DFT results

Crystal; Space group; Case; Functional; Remark; Result
hydroxylated tetragonal SrTiO3(001), SrO-ended, with 3.3 OH that bridge two Sr and 3.3 lattice OH per nm²; -; "band of the Ti-O stretch of OH bonded to two Sr and Ti (mixed with the symmetric Sr-O stretch of OH bonded to two Sr and Ti; skeletal bend at OH bonded to two Sr and Ti; 3 modes per cell), 1.2 nm² cell"; r²SCAN+rVV10; the real surface's full reconstruction is left out; "average length of the stretching bonds 2.088 angstrom; Cartesian harmonic force constant k coupling the two atoms along their bond 1.5 eV/Å²"
clean, symmetrically dimerized (2×1) diamond(100) surface; -; "surface C atom (bonded to 3 C, and to C of the adsorbate; 0.1 Å above the adsorbate-free surface's top heavy atom) beside intact adsorbed acetic acid, coverage 0.99 per nm²"; r²SCAN ΔSCF on r²SCAN+rVV10 geometries; "a lower magnetic state wasn't used; at best metastable, as a reacted form is lower"; "C 1s binding energy (referenced to the vacuum level of the adsorbate-free surface, calibrated to one measured line) 290.34 eV; XPS chemical shift of C 1s from the substrate component -0.62 eV; initial-state C 1s chemical shift referenced to the substrate signal -0.63 eV; final-state component of the C 1s CLS (referenced to the substrate line) 0.01 eV"
Ta; Im-3m; kink in the step along [1-11] on the (110) surface, unreconstructed, from the vicinal (17 14 -5) surface with kinks 12.3 Å apart and terraces 9.6 Å wide, mean over the Ta atoms with 8 neighbours within 3.41 Å; PBEsol; -; "outward displacement from the bulk position normal to the vicinal surface -0.23 angstrom; mean bond-length relaxation (d − d_bulk)/d_bulk -3.1 %; occupied d-band center relative to the Fermi level -1.54 eV"
amorphous In-Zn oxide (In:Zn = 1:2); -; "H atom (neighbours Zn at 1.65 Å (which has 4 O), In at 1.85 Å (4 O); nearest O at 2.57 and 2.69 Å) at an O vacancy with one H 2.4 Å away (charge 0; as H on metal; the missing O was bonded to 2 In and 1 Zn; the metals nearest to the vacant site are In at 1.8 Å, Zn at 1.8 Å, In at 2.4 Å, In at 3.1 Å and Zn at 3.7 Å)"; r²SCAN; "a learned potential made the glass; this form is never the stable one in HSE06"; l = 0 component of the spin population in the atom's PAW augmentation sphere 0.006 electrons
a-Si₃N₄ with 4.3 NH₂ sites/nm² and 4.3 NH sites/nm²; -; gain peak (mostly the antisymmetric N-H stretch of hydrogen-bonded NH2 bonded to Si) in the infrared difference spectrum (after less before, reacting groups only, field normal to the surface, 20 cm-1 line width) of the step N-H* + HfCl4 → N-HfCl3* + HCl, 1.2 nm² cell; r²SCAN+rVV10; "such values missed their lab check in r2SCAN+rVV10; one small patch, and a learned potential made the glass; the product may have lower forms"; harmonic vibrational wavenumber ν̃ 3622 cm^-1
amorphous indium gallium zinc oxide with an atomic ratio of In:Ga:Zn = 3:2:1; -; "O atom (bonded to 1 In, 1 Ga and 1 Zn; 3.57 Å from the defect) at interstitial H (charge +1; as a hydroxyl; nearest metals In at 2.5 Å, Zn at 2.5 Å, Zn at 2.8 Å, In at 2.9 Å and In at 3.0 Å)"; r²SCAN; "not checked against measurements; a learned potential made the glass; without the cell's charged background, about 0.2 eV higher per unit of positive charge; with the core hole its sign may differ"; "initial-state ΔBE(O 1s) vs. the O mean in the defect-free film -0.41 eV; initial-state oxygen 1s core-electron binding energy minus that of the same atom without the defect 0.04 eV"
aqueous cleavage of the Si-O bond of Si(OH)2-O in the ring Si(OH)2O(SiH2O) (a cluster model of strained SiO2) by F⁻ with NH4⁺; -; 3 further explicit waters, etchant at 1 mol/L, its parts already together, associative path; ωB97M-V/C-PCM//B3LYP-D4; "this method missed its lab check; the change with temperature is unreliable"; log10 of the per-bond transition state theory rate in s⁻¹ at 80 °C with 1 M preformed etchant complex 8.4
P_Si–H complex near the Si(001)/Si₃N₄ interface; -; 1.2 Å into the Si from interface 1; HISS; "one site in one model; a metastable level in HSE06; the same calculation in HSE06 missed its lab check"; "+2/+1 CTL with respect to the VBM of Si 0.62 eV; +1/0 CTL with respect to the VBM of Si 0.11 eV"